Computed values

CsLiTa2O6 [Fm-3m] by PBE → theoretical Eg^dir 2.124 eV